Simulation summary

| compound | system | functional | remark | mean bond length of OH bound to 2 cations (at the polarization's positive face) [Å] | mean Bader charge of OH bound to 2 cations (at the polarization's positive face) [e] | mean bond length of H2O bound to 1 cation (at the polarization's positive face) [Å] | mean Bader charge of H2O bound to 1 cation (at the polarization's positive face) [e] |
|---|---|---|---|---|---|---|---|
| a free-standing (111) film of 10 cation layers cut from polar orthorhombic (Pca21) HfO2 | polar axis c, with 4 H2O taken up on each face and 1 × (H⁺ taken off on the positive face and H⁺ added on the negative face) per 45 Å² cell | r²SCAN+rVV10 | not checked against measurements | 2.17 | -0.69 | 2.28 | -0.01 |